First-principles data

formula & case & theory & remark & upper bound on the rate constant as log10(k/s⁻¹), 300 °C, 100 Pa N₂ \\
\hline
gas-phase reaction Cu(hfac)2 → Cu(CF3C(O)CHCO)(hfac) + CF3 & hfac: hexafluoroacetylacetonate & a collision-limit estimate on r2SCAN-D4//PBE0-D3(BJ) with Lindemann falloff & not checked against measurements & -6.6 \\
gas-phase reaction CH2CHCCH → CH2CCCH + H & - & a collision-limit estimate on r2SCAN-D4//PBE0-D3(BJ) with Lindemann falloff & not checked against measurements & -17.4 \\
gas-phase reaction CoH(PF3)4 → CoH(PF3)3 + PF3 & - & a collision-limit estimate on r2SCAN-D4//PBE0-D3(BJ) with Lindemann falloff & not checked against measurements & 0.9 \\
gas-phase reaction AlH2Cl → AlH2 + Cl & - & a collision-limit estimate on r2SCAN-D4//PBE0-D3(BJ) with Lindemann falloff & not checked against measurements & -32.1 \\
gas-phase reaction MoOF2 → MoF2 + O & - & a collision-limit estimate on r2SCAN-D4//PBE0-D3(BJ) with Lindemann falloff & not checked against measurements & -46.4 \\
gas-phase reaction Ir(MeCp)(cod) → Ir(cod) + MeCp & cod: 1,5-cyclooctadiene & a collision-limit estimate on ωB97M-V//PBE0-D3(BJ) with Lindemann falloff & not checked against measurements & -22.3 \\
gas-phase reaction Ir(acac)(CO)2 → Ir(acac)(CO) + CO & acac: acetylacetonate & a collision-limit estimate on r2SCAN-D4//PBE0-D3(BJ) with Lindemann falloff & not checked against measurements & -9.9 \\
gas-phase reaction Al(N(CH3)2)2(acac) → Al(N(CH3)2)(CH3N)(acac) + CH3 & acac: acetylacetonate & a collision-limit estimate on ωB97M(2)//PBE0-D3(BJ) with Lindemann falloff & not checked against measurements & -13.7 \\
gas-phase reaction NH3 → NH2 + H & - & a collision-limit estimate on r2SCAN-D4//PBE0-D3(BJ) with Lindemann falloff & not checked against measurements & -28.1 \\
gas-phase reaction Pt(CH2CHCH2)2 → Pt + CH2CHCH2CH2CHCH2 & - & transition-state theory on r2SCAN-D4//PBE0-D3(BJ) with Lindemann falloff & the same calculation in ωB97M-V missed its lab check on main-group rates; the saddle lies below the separated products; spin-orbit coupling is treated only roughly; a ground state's spin is unsure; the products need a change of spin & -18.5 \\
gas-phase reaction Al(CH3CH(CH2)CH3)2Cl → Al(CH3CH(CH2)CH3)(CH3CHCH2)Cl + CH3 & - & a collision-limit estimate on ωB97M(2)//PBE0-D3(BJ) with Lindemann falloff & not checked against measurements & -11.2 \\
the gas-phase reaction Al(CH3CH(CH2)CH3)2(CH3O) → Al(CH3CH(CH2)CH3)(CH3CHCH2)(CH3O) + CH3 & - & a collision-limit estimate on PBE0-D3(BJ) with Lindemann falloff & not checked against measurements & -9.5 \\